Calculated properties

Within r2SCAN+U, BaNiO2 [Fdd2, No. 43] is found to have a largest atomic moment of 1.61 μB, a magnetisation of 0.00 T and a lead of parallel spins over the best other order of -10 meV per magnetic atom.

Within r2SCAN+U+rVV10, Cs2PbCrCl6 [C2/c, No. 15] (remark: the magnetic order is undecided) is found to have a largest atomic moment of 3.43 μB, a magnetisation of 0.15 T and a lead of parallel spins over the best other order of 0.0 meV per magnetic atom.